Simulation summary

| Formula | Symmetry | Case | Method | Result | experiment |
|---|---|---|---|---|---|
| MgGeN2 | P3m1 | -2.25% biaxial strain in the (0001) plane | MACE-MPA-0+D3(BJ) (machine-learned potential) | minimum optical phonon frequency ω_min at the Γ point (imaginary modes negative) 122.0 cm-1 | - |
| RbYS2 | R-3m | - | PBE | minimum optical phonon frequency ω_min at the Γ point (imaginary modes negative) 72.54 cm-1 | - |
| ZnTeO4 | Pnma | - | MACE-MPA-0 (machine-learned potential) | minimum optical phonon frequency ω_min at the Γ point (imaginary modes negative) -51.46 cm-1 | - |
| wurtzite GaP | P63mc | +2% biaxial strain in the (10-10) plane | CHGNet 0.3.0 (machine-learned potential) | minimum optical phonon frequency ω_min at the Γ point (imaginary modes negative) 57.79 cm-1 | - |
| Ge2InSb3Te4Se4 | #8 | - | PET-OMAD-S (machine-learned potential) | minimum optical phonon frequency ω_min at the Γ point (imaginary modes negative) -78.35 cm-1 | - |
| CaAu2Si2 | #139 | - | PBEsol | minimum optical phonon frequency ω_min at the Γ point (imaginary modes negative) 55.60 cm-1 | - |
| Zr2TiSiO8 | #119 | - | PBEsol | minimum optical phonon frequency ω_min at the Γ point (imaginary modes negative) 107.2 cm-1 | - |
| SrLaInO4 | #107 | - | PBE | minimum optical phonon frequency ω_min at the Γ point (imaginary modes negative) -85.73 cm-1 | - |
| Be2Zn3S3Se2 | #160 | - | MACE-MPA-0+D3(BJ) (machine-learned potential) | minimum optical phonon frequency ω_min at the Γ point (imaginary modes negative) 46.47 cm-1 | - |
| nickel disilicide | #225 | +0.75% shear strain between [001] and [110] | GFN1-xTB (tight binding) | minimum optical phonon frequency ω_min at the Γ point (imaginary modes negative) 174.7 cm-1 | - |
| MgSnSeTe | P4/mmm | - | PET-MAD-S 1.6 (machine-learned potential) | minimum optical phonon frequency ω_min at the Γ point (imaginary modes negative) -108.1 cm-1 | - |
| K2NiF4-type Ca2SiO4 | I4/mmm | -1% biaxial strain in the (110) plane | PBEsol | minimum optical phonon frequency ω_min at the Γ point (imaginary modes negative) 193.6 cm-1; mean clamped-ion dielectric constant 3.787; mean long-wavelength refractive index 1.946 | unstrained Ca2SiO4 (β (larnite), P21/c): refractive index 1.715 (at 589 nm) |